{"compound": "Zn4Si3GeO12", "space_group": "R3", "method": "HSE06 hybrid DFT", "mixing energy relative to ZnGeO3 and ZnSiO3 in the R3c structure [meV per atom]": 6.328}